| Crystal | Symmetry | Case | Functional | Remark | Result |
|---|---|---|---|---|---|
| bare (10-10) face of GaN | - | surface Ga atom (bonded to 3 N, and to Cl of the adsorbate; 0.1 Å above the adsorbate-free surface's top heavy atom) beside reacted BCl3 (split into BCl2 (on N) and Cl (on Ga)), 1.01 nm⁻² coverage | r2SCAN+rVV10 | other products may be lower | shortest bond length Ga-N 1.87 Å; longest bond length Ga-N 1.99 Å; bond length Ga-Cl (to the adsorbate) 2.18 Å |
| AlMe2Cl adsorbed on Si(100)-(2×1), with one OH and one H on each dimer, and every OH on the same side of the row | - | not dissociated, surface concentration 0.85E14 cm-2 | RPA+rSE@PBEsol//r2SCAN+rVV10 | not checked against measurements; counts from the monomer, though the vapour can be largely dimers | adsorption energy (negative if bound) -1.61 eV |
| monoclinic HfO2 | P21/c | Sc on Hf's site | r2SCAN with HSE06 band edges | this method missed its lab check | highest stable charge 1 e; lowest stable charge -1 e |
| single Cu adatom on Bi-substituted W(110) (Bi in 1/4 of the top layer) | - | - | r2SCAN+rVV10 | the adatom is metastable, as it's lower once it enters or rearranges the surface; the added element's arrangement is assumed | distance to the nearest W atom (at its lowest site) 2.57 Å; height above the clean surface's outermost atom (at its lowest site) 0.76 Å; Bader charge (at its lowest site) -0.27 e; magnitude of its Hirshfeld spin moment (at its lowest site) 0.00 μB |
| PtCl2(CO)2 + Si2H6 → PtHCl(CO)2 + SiH3SiH2Cl (gas-phase ligand exchange) | - | - | r2SCAN-D4//ωB97X-D3(BJ) | not checked against measurements | reaction enthalpy at 298 K -55.4 kJ/mol |
| gaseous SnHI3⁻ | - | doublet, anion of: hydridotriiodotin | ωB97X-D3(BJ) | - | zero-point energy 0.219 eV; lowest harmonic wavenumber 16 cm-1; highest harmonic wavenumber 1831 cm-1 |
| nickel monosilicide (NiSi) | Pnma, #62 | isolated 0.77 nm thick (100) slab, 12 atomic layers thick, terminated on each side by Si 0.87 Å above the next Ni plane before relaxation, ordered top-side Cl adsorption at 5.4×10¹⁴ atoms/cm², [001] transport at 300 K | PBEsol on rescaled r2SCAN geometries | not checked against measurements | ballistic conductance per width (Fermi level shifted by -0.2 eV) 3.65 G₀/nm; ballistic conductance per width (Fermi level shifted by -0.1 eV) 3.43 G₀/nm; ballistic conductance per width (Fermi level shifted by +0.1 eV) 3.74 G₀/nm; ballistic conductance per width (Fermi level shifted by +0.2 eV) 3.54 G₀/nm |
| zinc-blende-type AlN alloyed with Lu at a cation fraction of 33.3% | - | fully relaxed, single Al32Lu16N48 SQS | r2SCAN+rVV10 | - | effective coordination number of Al 4.0; mean bond length of Al 1.919 Å; effective coordination number of Lu 4.0; mean bond length of Lu 2.162 Å; effective coordination number of N 3.6; mean bond length of N 1.965 Å |
| organosilicate glass (SiCOH) with one methyl group to three Si (modelled as Si30C10O55H30) | - | reaction Si-CH3 + HF → Si-F + CH4 of one molecule with one Si-CH3 bond, at one 1.84 Å bond picked as typical, with the attacked Si bonded to 3 O and 1 C, and the leaving C to 3 H and 1 Si at angles of 111°, 111° and 111° to the bond | PBE0-D3(BJ) on r2SCAN+rVV10 geometries | the same calculation in r2SCAN+rVV10 missed its lab check on reaction energies; the glass is a bond-switching model | reaction energy (from the free gas and the empty glass, with the by-product removed to the gas, negative if favourable) -1.35 eV |
| monolayer WSe2 on a polar monolayer of α-In2Se3-type In2S3 | - | 2×2 on √3×√3 cells, rotated by 30°, the polar layer strained to fit, the polar layer's dipole towards WSe2, which lies on its fourfold side | HSE06 on r2SCAN+rVV10 geometries | not checked against measurements | valence band offset (WSe2's edge minus the polar layer's) 0.457 eV; valence band edge of WSe2 relative to the vacuum below the polar layer -7.215 eV; conduction band offset (WSe2's edge minus the polar layer's) 0.283 eV; conduction band edge of WSe2 relative to the vacuum below the polar layer -5.180 eV |
| Mn substituting for Al at the Σ3 (112)[1-10] symmetric tilt grain boundary in L1_2 Al3Sc | - | 1 solute atom per 1.64 nm² | RPBE | not checked against measurements | segregation energy from a substitutional site in bulk Al3Sc (negative if bound) (most stable site) 0.04 eV |
| monoclinic cobalt monogermanide | - | r2SCAN-relaxed structure, b < c < a | PBEsol + Boltzmann transport with a constant mean free path | the same calculation in r2SCAN missed its lab check; so anisotropic that a polycrystal's value can lie far from the mean | apparent carrier density from the size of the mean Hall coefficient at 295 K 9.92 ×10²² cm⁻³; Hall mobility at 295 K per nm of mean free path 0.527 cm²/(V s) |
| C14 Laves phase CaLi2 | - | structure optimized with r2SCAN | LAK | - | product ρλ of resistivity and mean free path (constant mean free path, along a) 12.3 ×10⁻¹⁶ Ω m²; product ρλ of resistivity and mean free path (constant mean free path, along c) 16.7 ×10⁻¹⁶ Ω m²; product ρλ of resistivity and mean free path (constant mean free path, from the conductivity's mean over directions) 13.5 ×10⁻¹⁶ Ω m² |
| α-cristobalite SiO2(101) surface with a single-silanol density of 4.9 nm⁻² | - | reaction O-Si(nPr)Cl2* + H2O → O-Si(nPr)Cl(OH)* + HCl (co-reactant's ligand exchange; following O-H* + Si(nPr)Cl3 → O-Si(nPr)Cl2* + HCl; the grafted Si is bonded to one O of the surface), in-plane supercell area 1.63 nm² | RPBE//r2SCAN+rVV10 | r2SCAN+rVV10 missed its lab check on barriers | activation barrier (from the adsorbed state) 0.70 eV; transition-state energy (relative to the separated reactants) 0.50 eV; reverse barrier (from the adsorbed products) 0.95 eV; overall barrier (largest rise from any state to a later one, desorption included) 0.70 eV |
| cubic gallium phosphide | - | Mo_i | r²SCAN | the spin is unsure; a lower state may be missing | unpaired electrons (charge +2) 2; unpaired electrons (charge +1) 1; unpaired electrons (charge 0) 0.0; local moment on the Mo atom (charge +2, in its PAW sphere) 1.35 μB; local moment on the Mo atom (charge +1, in its PAW sphere) 0.69 μB |
| aqueous complexation of [Cu(H2O)6]²⁺ by C3H4N2 yielding [Cu(C3H4N2)(H2O)4]²⁺ + 2 H2O | - | ligand, in any protonation state: imidazole | PBE0-D3(BJ)/SMD//B3LYP-D4 with no outer waters | the same calculation in ωB97M-V/SMD missed its lab check; the method's mean absolute error on like measurements is 8.8 log units | log10 of the binding constant at 25 °C 6.9 |
| SiO2 film on the Si(110) substrate in model 2 | - | Si atom (bonded to 2 O at 1.64 Å and 2 Si at 2.34 Å; 1.5 Å into the Si from the interface) in a stack | PBEsol ΔSCF on HSE06 geometries | atoms' shifts narrowly missed their lab check; one small model of the interface; the frozen core made Si's shifts 12% too large in test molecules | core-level Si 2p binding-energy shift (relative to the mean line inside the Si) 1.55 eV; initial-state part of the Si 2p shift (relative to the mean line inside the Si) 0.86 eV; final-state (screening) part of the Si 2p shift (relative to the mean line inside the Si) 0.69 eV |
| H2 adsorbed on Si-terminated TaSi2(10-12) | - | - | r2SCAN+rVV10//rev-vdW-DF2 | the same calculation in rev-vdW-DF2 missed its lab check | adsorption energy (negative if bound) -0.05 eV |
| otherwise clean Si0.5Ge0.5(001)-2×1, strained to the lattice of Si (−2.0%) | - | reaction BCl2* → BCl* + Cl* (decomposition of an adsorbed fragment; the group's Cl moves to a surface Si atom that is two bonds from its site, and its B atom bonds to a surface Ge atom that is two bonds from its site) at the two atoms of one dimer (Si-BCl2 and Si-Cl), 2.36 nm² cell | transition-state theory on HSE06-D3(BJ)//r2SCAN+rVV10 | r2SCAN+rVV10 missed its lab check on barriers; a state with two lone dangling bonds may have a lower, spin-polarized form; one random arrangement of the alloy | log10 of the rate constant of crossing the barrier in s⁻¹ (from the start of the path, 400 °C) 6.7; log10 of the rate constant of crossing the barrier in s⁻¹ (from the start of the path, 600 °C) 8.1; log10 of the rate constant of crossing the barrier in s⁻¹ (from the start of the path, 800 °C) 8.9; log10 of the rate constant of crossing the barrier in s⁻¹ (from the start of the path, 1000 °C) 9.5 |
| 3C-silicon carbide | F-43m, #216 | Y_C, defect charge +3, Y in a relaxed off-site position, scattering by free carriers excluded, 1e20 defects per cm³ | PBEsol (partly with r2SCAN force constants) + T-matrix and Boltzmann transport | the same calculation in r2SCAN missed its lab check on dopants that give free carriers; from a small supercell, whose images affect the defect strongly | mean phonon-defect scattering rate from the mass change alone (2 THz) 0.70 ns⁻¹; mean phonon-defect scattering rate from the mass change alone (3 THz) 5.2 ns⁻¹; mean phonon-defect scattering rate from the mass change alone (4 THz) 32 ns⁻¹; mean phonon-defect scattering rate from the mass change alone (6 THz) 290 ns⁻¹; mean phonon-defect scattering rate from the mass change alone (8 THz) 85 ns⁻¹; mean phonon-defect scattering rate from the mass change alone (12 THz) 76 ns⁻¹ |
| amorphous In-Zn oxide (In:Zn = 1:3) | - | O atom (bonded to 2 In and 2 Zn; 3.33 Å from the defect) at interstitial H (charge +1; as a hydroxyl; nearest metals Zn at 2.5 Å, Zn at 2.5 Å, Zn at 2.5 Å, Zn at 2.6 Å and Zn at 2.7 Å) | r²SCAN | such values missed their lab check; a learned potential made the glass | quadrupole coupling C_Q of ¹⁷O 0.81 MHz; field-gradient asymmetry η 0.89 |
| HfO2 with the monoclinic P21/c structure, In acceptors on 6.25% of the cation sublattice, O-site vacancies (1.56%) providing charge compensation | - | fully relaxed, single Hf30In2O63 SQS | r2SCAN+rVV10 | - | mean Bader charge of In 2.00 e; mean Bader charge of Hf 2.72 e; mean Bader charge of O -1.36 e |
| trimolybdenum silicide (Mo3Si) | Pm-3n, #223 | isolated 0.67 nm thick (100) slab, 5-layer slab, Mo/Si-terminated on both sides | PBEsol + non-self-consistent spin-orbit coupling on rescaled r2SCAN geometries | - | density of states at the Fermi level 0.919 states/(eV atom) |
| hydroxylated β-Ga2O3(010) (5.8 terminal OH/nm², 5.8 bridging OH/nm²) | - | surface O atom (bonded to H and Ga, and to Ga of the adsorbate; donating an H bond to O; 0.4 Å below the adsorbate-free surface's top heavy atom; one of 2 alike) beside the adsorbed product of the step (O)2GaEt* + H2O → (O)2Ga(OH)* + C2H6 (earlier: GaEt3 binds at O-H and loses Et as C2H6, then the grafted group loses Et as C2H6 to another O-H), 0.73 nm⁻² coverage | r2SCAN ΔSCF on r2SCAN+rVV10 geometries | its lab check passed, but had no case like this; the product may have lower forms | core-level O 1s binding energy (from the vacuum level of the adsorbate-free surface, calibrated to one measured line) 536.88 eV; core-level O 1s binding-energy shift (relative to the substrate's own line) 1.14 eV; initial-state part of the O 1s shift (relative to the substrate's own line) 0.26 eV; final-state (screening) part of the O 1s shift (relative to the substrate's own line) 0.88 eV |
| removal of a neutral SiH3 fragment from B(SiH3)2⁺ in vacuum to leave B(SiH3)⁺ | - | - | ωB97M-V//ωB97X-D3(BJ) | not checked against measurements | dissociation energy at 0 K 4.33 eV |
| gaseous CoCp(CO)(N2) | - | - | PBE0-D3(BJ) | a ground state's spin is unsure | shortest Co-C distance (centre to ligand) 1.730 Å; longest Co-C distance (centre to ligand) 2.098 Å; Co-N distance (centre to ligand) 1.775 Å; intrinsic atomic orbital charge on the central Co 0.66 e; Bader charge on the central Co 0.67 e |
| reaction RuO(dmbd)* → Ru(dmbd)* + O* on Ru(10-11) | - | dmbd: 2,3-dimethylbutadiene | r2SCAN+rVV10//rev-vdW-DF2 | the same calculation in rev-vdW-DF2 missed its lab check; the barrier may be far too high, as the path may not begin at the reactant's lowest pose | activation barrier from the adsorbed reactant 0.49 eV |
| boron nitride (BN) | F-43m, #216 | H interstitial at the (111) intrinsic stacking fault, charge state +1 | HSE06 on r2SCAN geometries | not checked against measurements | segregation energy (on the lowest site in the fault, negative if bound, from the side of the polar fault on which the guest's energy is lower) -0.153 eV |
| removal of one iodine atom from an isolated SnCl2I molecule to leave SnCl2 | - | - | B2GP-PLYP-D3(BJ)//ωB97X-D3(BJ) | not checked against measurements | bond dissociation energy at 0 K 0.77 eV |
| alpha-quartz GeO2 | P3121 | vacancy of O next to interstitial H, charge 0, spin 1/2, about C1 symmetry, nucleus: O with 2 Ge at 1.73 to 1.79 Å, 1.79 Å from the atom with the most spin | r2SCAN on HSE06 geometries | this charge is never the stable one; in a test radical the isotropic part was over 25% off the all-electron value | isotropic ¹⁷O hyperfine coupling a -114 MHz; axial ¹⁷O hyperfine coupling b (A∥ = a + 2b) -12.8 MHz |
| amorphous HfSiO4 | - | one H2O molecule, at one cell's bottleneck, in a ring of 7 Si and 7 O atoms, centred 2.25 Å from the nearest atom of the undisturbed glass, closest contact H to O 2.01 Å | transition-state theory on r2SCAN+rVV10 | not checked against measurements; a learned potential made the glass; may hold only below about 10^-9 Pa; for the intact gas, which may also react with the glass; one of the path's saddles is unconfirmed, so the barrier may be too low; a lower path may be missing; uncertain by an order of magnitude or more; a real film may be far more permeable | log10 of the permeability in mol/(m s Pa) (that cell's, dilute gas, 25 °C) -16.5 |
| one magnesium atom on an unsupported, defect-free monolayer of 1H-WSe2 | - | adsorbed state, relaxed | r2SCAN+rVV10 | this method missed its lab check | distance from the sheet's mid-plane 4.16 Å |